First-principles data

ωB97M-V//ωB97X-D3(BJ) gives gaseous IrCp(vtms)(CO) (name: carbonyl(cyclopentadienyl)(vinyltrimethylsilane)iridium) a C 2p share of the orbital emptied by vertical ionization of 64 %, a Ir 5d share of the orbital emptied by vertical ionization of 24 %, a O 2p share of the orbital emptied by vertical ionization of 7 % and a root-mean-square radius of the orbital emptied by vertical ionization of 2.2 Å.